DFT results

Q: What does HISS + transition-state theory with a kT/h prefactor give for near-interfacial V_O in model 2 of an amorphous SiO₂/InGaZnO₄ bilayer, both layers amorphous (1.2 Å into the amorphous InGaZnO4 from interface 1, total charge 0, reaction: the O vacancy + H2 → 2 H on its cations) (remark: one path at one site in one model; an end point may not be fully relaxed; not checked against measurements)?
A: The log10(kf/s⁻¹) with zero-point energy correction at 125 °C is -1.6 and the log10(kf/s⁻¹) with zero-point energy correction at 400 °C is 4.5.

Q: What does HISS + transition-state theory with a kT/h prefactor give for a Si dangling bond (backed by two Si and one O) near the interface of SiO2 on Si(001) (1.2 Å into the Si from interface 1, total charge 0, reaction: Si• + HF → Si-F + H) (remark: one path at one site in one model; the released atom ends up bonded, not free; not checked against measurements)?
A: The log10(kf/s⁻¹) with zero-point energy correction at 125 °C is 2.1, the log10(kf/s⁻¹) with zero-point energy correction at 400 °C is 6.7, the log10 of the backward rate constant in s⁻¹, including ZPE correction, at 125 °C is -12.0 and the log10 of the backward rate constant in s⁻¹, including ZPE correction, at 400 °C is -1.6.